r2SCAN run on M-type GdTaO4 (010) surface, thickness t = 11.0 Å finished: surface energy = 1.43 J/m^2